Compound & Space group & Functional & Arsenic 4s occupation number per atom & As 4s-band center vs. VBM (occupied states) [eV] & Arsenic 4p occupation number per atom & As 4p-band center vs. VBM (occupied states) [eV] & Oxygen 2p occupation number per atom & O 2p-band center vs. VBM (occupied states) [eV] \\
\hline
LaCr(AsO4)2 & P-3m1 & r2SCAN+U & 0.5 & -8.90 & 1.1 & -5.12 & 4.9 & -2.82 \\